Computed values

Ba6Sb3P in P21/c
functional: r2SCAN+rVV10
computed change in the smallest direct energy gap per unit volumetric strain: 0.09 eV
bulk modulus of elasticity: 25.0 GPa

TlDySe2 in R-3m
functional: r2SCAN+rVV10
remark: 4f levels left out
computed change in the smallest direct energy gap per unit volumetric strain: 0.96 eV
bulk modulus of elasticity: 46.6 GPa

CaLa2VO6 in P21/c
functional: r2SCAN+U
computed change in the smallest direct energy gap per unit volumetric strain: 1.40 eV
relative change in magnetic moment per unit volumetric strain, (dM/M)/(dV/V): 0.52
bulk modulus of elasticity: 144 GPa

Ba2ZnPN in P21/m
functional: r2SCAN+rVV10
computed change in the smallest direct energy gap per unit volumetric strain: 1.57 eV
bulk modulus of elasticity: 49.5 GPa

Ag5BiF8 in I-4
functional: r2SCAN meta-GGA
computed change in the smallest direct energy gap per unit volumetric strain: -0.58 eV
bulk modulus of elasticity: 60.8 GPa

KBiMgBr6 in P312
functional: r2SCAN+rVV10
computed change in the smallest direct energy gap per unit volumetric strain: 0.99 eV
bulk modulus of elasticity: 15.8 GPa

ZnSc2GeO6 in R3
functional: r2SCAN meta-GGA
computed change in the smallest direct energy gap per unit volumetric strain: -7.62 eV
bulk modulus of elasticity: 143 GPa

MgGeP2 in I-42d
functional: r2SCAN meta-GGA
computed change in the smallest direct energy gap per unit volumetric strain: 2.86 eV
bulk modulus of elasticity: 71.2 GPa

InAl2Sb3 in Cc
functional: r2SCAN+rVV10
computed change in the smallest direct energy gap per unit volumetric strain: -2.95 eV
bulk modulus of elasticity: 53.6 GPa

Ca3MgTe4 in P4/mmm
functional: r2SCAN+rVV10
computed change in the smallest direct energy gap per unit volumetric strain: 2.90 eV
bulk modulus of elasticity: 43.3 GPa

Sc3SbO7 in C2221
functional: r2SCAN meta-GGA
computed change in the smallest direct energy gap per unit volumetric strain: 1.50 eV
bulk modulus of elasticity: 159 GPa